DFT results

Calculations on an O atom (bonded to 1 Ga and 2 Zn; 2.76 Å from the defect) at an O vacancy (charge +2; the missing O was bonded to 1 In and 3 Zn; nearest metals In at 2.2 Å, Zn at 2.3 Å, Zn at 2.4 Å, Zn at 2.5 Å and Ga at 3.6 Å) in low-density amorphous InGaZnO4 (5.24 g/cm³) with r2SCAN (remark: such values missed their lab check; a learned potential made the glass; includes a lasting rearrangement of the glass) yield a ¹⁷O quadrupole coupling constant (C_Q) of 6.04 MHz and an asymmetry parameter η of the electric field gradient tensor of 0.30.